Compound & Theory & n-type SBH [eV] \\
\hline
In(101) on top of rhombohedral trifluoride-structured AlF$_3$(11−20) & r²SCAN+rVV10 with HSE06 band edges & 0.877 \\